DFT results

| crystal | symmetry | case | method | average distance between the defect Cl atom and 2 neighboring W atoms [Å] |
|---|---|---|---|---|
| 2H-WSe2 | P6_3/mmc | Cl–Ta defect pair (Cl_Se–Ta_W), 2H phase, experimental lattice parameters, 0 charge state, Cs symmetry | RPBE | 2.477 |